formula & case & method & remark & result \\
\hline
a Ga dangling bond (backed by two As and one O) near the interface of Al2O3 on Ga-terminated GaAs(001) & 0.8 Å into the GaAs from interface 1, the upper cation-terminated (001) face of GaAs against Al2O3, total charge 0, reaction: Ga-H + HF → Ga-F + H2 & HISS & one path at one site in one model; the products have a lower arrangement; not checked against measurements & product-state energy referenced to the isolated neutral passivated defect and gaseous HF -0.40 eV \\
an As dangling bond (backed by one As, one Ga and one In) near the interface of Al2O3 on As-terminated In0.5Ga0.5As(001) & 1.3 Å into the In0.5Ga0.5As from interface 1, the upper As-terminated (001) face of In0.5Ga0.5As against Al2O3, total charge 0, reaction: As-H + HF → As-F + H2 & HISS & one path at one site in one model; an end point may not be fully relaxed; not checked against measurements & product-state energy referenced to the isolated neutral passivated defect and gaseous HF 0.37 eV; E(separated products) − E(separated reactants) 0.20 eV \\
threefold-coordinated Si with two O and one Si neighbours and an unpaired dangling bond, near the SiO$_{2}$/Si(110) interface & 1.4 Å into the amorphous SiO2 from interface 1, total charge 0, reaction: Si-H + HF → Si-F + H2 & RPBE & one path at one site in one model; the products have a lower arrangement; not checked against measurements & product-state energy referenced to the isolated neutral passivated defect and gaseous HF -0.24 eV \\
Si dangling bond with two Si and one O back bonds near the interface of Si(001) with a HfO$_{2}$/SiO$_{2}$ stack & 0.5 Å into the Si from interface 4, the lower (001) face of Si against SiO2, total charge 0, reaction: among the atoms of Si-H + HF, a step that breaks Si-H, O-H and Hf-F and forms Si-F, Hf-H and H-H & RPBE & one path at one site in one model; not checked against measurements & product-state energy referenced to the isolated neutral passivated defect and gaseous HF -1.05 eV; E(separated products) − E(separated reactants) -1.13 eV \\
Si dangling bond backed by two C and one N near the nitrided SiO$_{2}$/4H-SiC(11$\bar{2}$0) interface & 0.6 Å into the 4H-SiC from interface 1, total charge 0, reaction: Si-H + HF → Si-F + H2 & r2SCAN+rVV10 & one path at one site in one model; the products have a lower arrangement; not checked against measurements & product-state energy referenced to the isolated neutral passivated defect and gaseous HF -0.72 eV \\
DB_Si (Ge2O back-bond configuration) near the Si$_{0.75}$Ge$_{0.25}$(001)/SiO$_{2}$/HfO$_{2}$ interface (Si$_{0.75}$Ge$_{0.25}$ at the in-plane lattice constant of Si) & 0.4 Å into the Si0.75Ge0.25 from interface 4, the lower (001) face of Si0.75Ge0.25 against SiO2, total charge 0, reaction: Si-H + HF → Si-F + H2 & HISS & one path at one site in one model; an end point may not be fully relaxed; the products have a lower arrangement; not checked against measurements & product-state energy referenced to the isolated neutral passivated defect and gaseous HF -1.38 eV \\